With transition-state theory on r2SCAN+rVV10 (no better than guessing on published processes), we obtain for the initial uptake of MoOCl4 with no inhibitor on H(1 ML, fcc hollows)/Ru(0001) vs. amorphous SiO2 with 4.1 OH nm⁻² (precursor partial pressure 10 Pa) (remark: this method missed its lab check on sticking probabilities; first steps on ideal surfaces, not a film's selectivity; one patch of a glass that a learned potential made; the limits are for a further step that takes 1 s or no time; the slab has a lower form; this approach missed its lab check on selectivity; uptake on H-covered Ru may be too low) a lower limit of log10 of the uptake rate on H-covered Ru over that on SiO2 (250 °C) of -10.1, a lower limit of log10 of the uptake rate on H-covered Ru over that on SiO2 (400 °C) of -10.5, a lower limit of log10 of the uptake rate on H-covered Ru over that on SiO2 (550 °C) of -10.6, a upper limit of log10 of the uptake rate on H-covered Ru over that on SiO2 (250 °C) of 0.7, a upper limit of log10 of the uptake rate on H-covered Ru over that on SiO2 (400 °C) of 0.7 and a upper limit of log10 of the uptake rate on H-covered Ru over that on SiO2 (550 °C) of 0.8.